Calculated properties

The etch step (*NH)SiF(CH3)2 + HF(g) → *NH2 + SiF2(CH3)2(g) (HF breaking the last Si-N back bond) on α-cristobalite SiO2(101) surface with 4.9 single silanols/nm² (cell area 1.63 nm²) was studied in HSE06-D3(BJ)//r2SCAN+rVV10 with a CCSD(T) cluster correction (remark: not checked against measurements), where its adsorption energy E_ads before reaction (negative = exothermic) equals -0.28 eV, its ΔE_rxn with reactants and products at infinite separation equals -0.50 eV, its energy change on forming the adsorbed products from the separated reactants equals -0.96 eV and its energy required to desorb the volatile reaction product equals 0.46 eV.

Within r2SCAN+rVV10, the etch step (*Si)SiI3 + I2(g) → *SiI + SiI4(g) (I2 breaking the last Si-Si back bond; once the site has reacted with 2 HI) on Si(111):H (1 H per top Si) (cell area 1.15 nm²) (remark: not checked against measurements) is found to have an adsorption energy E_ads before reaction (negative = exothermic) of -0.53 eV.

Within r2SCAN+rVV10, the reaction Ge-H* + TiCl4 → Ge-TiCl3* + HCl (ligand exchange on a hydrogen-ended surface) on Ge(111), with one H on each top Ge atom (1.25 nm² cell) (remark: not checked against measurements) is found to have an E_ads before reaction (negative = bound) of -0.30 eV, an energy of the separated products relative to the separated reactants of 0.87 eV, a pre-desorption reaction energy, from separated reactants to adsorbed products of 0.70 eV and an energy needed to release the adsorbed product into the gas phase of 0.17 eV.

Within HSE06-D3(BJ)//r2SCAN+rVV10, the ligand transfer O* + BF3 → O-BF2* + F*, which hands F to a top Hf atom (originally bonded to 5 O) on clean a-HfO2 (1.19 nm² supercell) (remark: not checked against measurements; a ligand has nearly transferred in the adsorbed state; one patch of a glass that a learned potential made) is found to have an E_ads before reaction (negative = bound) of -2.31 eV.

Within RPBE//r2SCAN+rVV10, the etch step (*N)3SiF + HF(g) → (*N)2SiF2 + *NH (HF breaking the Si-N back bond, with a neighbouring group of the surface as the proton's relay) on a-Si3N4 with 4.3 NH2/nm² and 4.3 NH/nm² (Si center, neighbors before reaction F (1.61 Å), N (1.74 Å), N (1.74 Å) and N (1.75 Å), scission of the 1.74 Å bond, 1.16 nm² cell) (remark: not checked against measurements; a proton is already shared or passed in the adsorbed state; one patch of a glass that a learned potential made; one site of one small amorphous model; the surface is metastable, as it has a lower form) is found to have an adsorption energy E_ads before reaction (negative = exothermic) of -0.48 eV.

Within RPBE//r2SCAN+rVV10, the etch step (*Ge)2(*GeCl)SiCl + Cl(g) → (*Ge)(*GeCl)SiCl2 + *Ge• (Cl• breaking the Si-Ge back bond, from the Si side) on Si0.5Ge0.5(100)-(2×1), with one Cl on each dimer atom (at a site where one Si atom starts bonded to Cl at 2.04, Ge at 2.38, Ge at 2.39, Ge at 2.46 Å, 1.22 nm² cell) (remark: not checked against measurements; one random arrangement of the alloy; without the halogen atom's spin-orbit coupling) is found to have an E_ads before reaction (negative = bound) of -0.13 eV.